Simulation summary

r2SCAN+U gives BiCoSeO6 [P-31c] an O NQCC (absolute value) of 8.10 MHz and a position of the highest-frequency peak in the oxygen NQR spectrum of 2.14 MHz.